Computed values

When Cu2 Na1 P1 Se4 [I4̄2m] is calculated with r2SCAN+D3(BJ), the E_form is -0.41 eV atom⁻¹.
When Nb1 O12 Y6 [R3̄] is calculated with PBEsol, the bulk modulus B is 161 GPa.
We ran r2SCAN on WPd3 [I4/mmm] and found that its in-plane ρ_0 × λ (⊥ c) is 7.868 10⁻¹⁶ Ω m² and its ρλ along the c-axis is 26.96 10⁻¹⁶ Ω m².
We ran r2SCAN on Pd4Sn [P2/m] and found that its cell length a is 3.979 Å, its b-axis length is 3.898 Å, its c lattice constant is 5.950 Å, its crystal density is 10.39 g/cm3, its mean nearest-neighbour distance is 2.665 Å and its mean nearest-neighbour (NN) distance of tin for a coordination number of 8 is 2.667 Å.